Calculated properties

Hf2SSe3 in #2 by r2SCAN+rVV10 (remark: doubtful) → electron effective mass 0.43 m_e